Relaxed structures from a DFT study of these cases:
- cleavage on the (011) plane of TiSi2 (Cmcm); C49 structure, axes a < c < b
- the (011) surface of TiSi2 (Cmcm); C49 structure, axes a < c < b, a corrugated cut whose sides interlock by 0.40 Å, with Si outermost on both sides

They can include metastable forms, forms that only their symmetry keeps from distorting, and reference structures, such as a clean host or a free molecule. Many lattices were held, and may come from another functional. Learned potentials proposed many of the starting structures, and made any amorphous part.

A slab (36 Si and 18 Ti atoms), relaxed in r2SCAN with the first 14 atoms held:
54
Lattice="3.5258 0 0 0 13.9858 0 0 0 28" pbc="T T F"
Si 1.763 2.806 12.083
Si 0 8.277 12.484
Ti 0 0.694 12.64
Si 1.763 5.772 13.145
Si 1.763 12.757 13.147
Ti 0 3.849 13.652
Si 0 10.253 13.807
Si 1.763 1.738 14.208
Ti 1.763 8.142 14.363
Si 0 6.219 14.87
Si 0 13.22 14.868
Ti 1.763 11.297 15.375
Si 1.763 3.715 15.531
Si 0 9.185 15.932
Si 1.763 3.977 6.289
Ti 0 2.033 6.869
Si 0 8.181 6.885
Si 1.763 0.082 7.167
Ti 1.763 6.344 7.535
Si 0 4.394 7.906
Si 0 11.46 7.94
Ti 1.763 9.442 8.485
Si 1.763 1.901 8.658
Si 0 7.444 9.07
Ti 0 13.796 9.163
Si 1.763 11.842 9.604
Si 1.763 4.855 9.686
Ti 0 2.924 10.237
Si 0 9.423 10.349
Si 1.763 0.81 10.765
Ti 1.763 7.226 10.926
Si 0 5.299 11.411
Si 0 12.322 11.397
Ti 1.763 10.393 11.944
Ti 0 1.598 16.071
Si 1.763 6.692 16.604
Si 1.763 13.655 16.618
Ti 0 4.765 17.089
Si 0 11.181 17.25
Si 1.763 2.568 17.666
Ti 1.763 9.067 17.778
Si 0 7.136 18.329
Si 0 0.149 18.411
Si 1.763 4.547 18.945
Ti 1.763 12.181 18.852
Si 0 10.09 19.357
Ti 0 2.55 19.53
Si 1.763 0.531 20.075
Si 1.763 7.597 20.109
Ti 0 5.647 20.48
Si 0 11.909 20.848
Si 1.763 3.81 21.13
Ti 1.763 9.958 21.146
Si 0 8.014 21.726

A slab (36 Si and 18 Ti atoms), relaxed in r2SCAN with the first 13 atoms held:
54
Lattice="3.5258 0 0 0 13.9858 0 0 0 29.1" pbc="T T F"
Ti 1.763 10.388 12.989
Si 1.763 2.806 13.145
Si 0 8.277 13.546
Ti 0 0.694 13.701
Si 1.763 5.772 14.206
Si 1.763 12.757 14.208
Ti 0 3.849 14.713
Si 0 10.253 14.868
Si 1.763 1.738 15.269
Ti 1.763 8.142 15.425
Si 0 6.219 15.932
Si 0 13.22 15.93
Ti 1.763 11.297 16.437
Si 1.763 0.801 6.275
Ti 0 12.929 6.924
Si 1.763 10.971 7.354
Ti 0 1.906 7.867
Si 0 8.262 7.9
Si 1.763 13.914 8.447
Ti 1.763 6.373 8.601
Si 0 4.386 8.974
Si 0 11.38 8.994
Ti 1.763 9.456 9.531
Si 1.763 2.003 9.675
Si 0 7.421 10.082
Ti 0 13.784 10.294
Si 1.763 4.833 10.672
Si 1.763 11.841 10.756
Ti 0 2.935 11.302
Si 0 9.36 11.422
Si 1.763 0.865 11.812
Ti 1.763 7.225 11.966
Si 0 5.303 12.472
Si 0 12.313 12.471
Si 1.763 3.719 16.569
Si 0 9.173 17.003
Ti 0 1.596 17.102
Si 1.763 6.682 17.663
Si 1.763 13.661 17.704
Ti 0 4.755 18.112
Si 0 11.119 18.334
Si 1.763 2.588 18.645
Ti 1.763 9.087 18.907
Si 0 7.127 19.45
Si 0 0.163 19.485
Ti 1.763 12.208 19.878
Si 1.763 4.534 20.031
Ti 0 2.583 20.435
Si 0 10.302 20.515
Si 1.763 7.52 21.09
Si 1.763 0.613 21.232
Ti 0 5.574 21.496
Si 1.763 3.582 22.24
Si 0 1.7 22.83

A slab (36 Si and 18 Ti atoms), relaxed in r2SCAN with the first 13 atoms held:
54
Lattice="3.5258 0 0 0 13.9858 0 0 0 29.1" pbc="T T F"
Ti 1.763 10.388 12.989
Si 1.763 2.806 13.145
Si 0 8.277 13.546
Ti 0 0.694 13.701
Si 1.763 5.772 14.206
Si 1.763 12.757 14.208
Ti 0 3.849 14.713
Si 0 10.253 14.868
Si 1.763 1.738 15.269
Ti 1.763 8.142 15.425
Si 0 6.219 15.932
Si 0 13.22 15.93
Ti 1.763 11.297 16.437
Si 1.763 0.804 6.275
Ti 0 12.931 6.924
Si 1.763 10.972 7.351
Ti 0 1.91 7.87
Si 0 8.261 7.897
Si 1.763 13.919 8.446
Ti 1.763 6.372 8.6
Si 0 4.387 8.975
Si 0 11.381 8.992
Ti 1.763 9.457 9.53
Si 1.763 2.007 9.676
Si 0 7.422 10.08
Ti 0 13.785 10.294
Si 1.763 4.835 10.674
Si 1.763 11.843 10.754
Ti 0 2.937 11.305
Si 0 9.359 11.422
Si 1.763 0.867 11.811
Ti 1.763 7.226 11.965
Si 0 5.305 12.471
Si 0 12.313 12.469
Si 1.763 3.686 16.604
Si 0 9.158 16.979
Ti 0 1.6 17.133
Si 1.763 6.681 17.652
Si 1.763 13.664 17.678
Ti 0 4.75 18.131
Si 0 11.081 18.322
Si 1.763 2.57 18.744
Ti 1.763 9.082 18.848
Si 0 7.168 19.413
Si 0 0.143 19.452
Ti 1.763 12.149 19.825
Si 1.763 4.564 20.01
Si 0 10.222 20.493
Ti 0 2.539 20.631
Si 1.763 0.431 21.074
Si 1.763 7.62 21.066
Ti 0 5.664 21.47
Si 1.763 3.913 22.268
Si 1.763 1.696 22.951

A slab (36 Si and 18 Ti atoms), relaxed in r2SCAN with the first 14 atoms held:
54
Lattice="3.5258 0 0 0 13.9858 0 0 0 28.4" pbc="T T F"
Si 0 5.31 12.484
Si 0 12.311 12.482
Ti 1.763 10.388 12.989
Si 1.763 2.806 13.145
Si 0 8.276 13.546
Ti 0 0.694 13.701
Si 1.763 5.772 14.206
Si 1.763 12.757 14.208
Ti 0 3.849 14.713
Si 0 10.253 14.868
Si 1.763 1.738 15.269
Ti 1.763 8.142 15.425
Si 0 6.218 15.932
Si 0 13.22 15.93
Si 1.763 0.722 6.25
Ti 0 12.908 6.914
Si 1.763 4.046 7.28
Si 1.763 10.959 7.332
Ti 0 1.978 7.831
Si 0 8.258 7.909
Si 1.763 13.934 8.438
Ti 1.763 6.349 8.566
Si 0 4.397 8.924
Si 0 11.374 8.985
Ti 1.763 9.436 9.528
Si 1.763 1.988 9.675
Si 0 7.43 10.089
Ti 0 13.77 10.289
Si 1.763 4.871 10.735
Si 1.763 11.836 10.756
Ti 0 2.945 11.288
Si 0 9.366 11.42
Si 1.763 0.86 11.808
Ti 1.763 7.239 11.978
Ti 1.763 11.29 16.436
Si 1.763 3.683 16.606
Si 0 9.163 16.994
Ti 0 1.599 17.126
Si 1.763 6.694 17.658
Si 1.763 13.658 17.679
Ti 0 4.759 18.125
Si 0 11.1 18.325
Si 1.763 2.556 18.739
Ti 1.763 9.093 18.886
Si 0 7.155 19.429
Si 0 0.146 19.49
Ti 1.763 12.18 19.848
Si 1.763 4.595 19.976
Si 0 10.272 20.505
Ti 0 2.565 20.583
Si 1.763 0.498 21.134
Si 1.763 7.57 21.082
Ti 0 5.621 21.5
Si 1.763 3.822 22.164
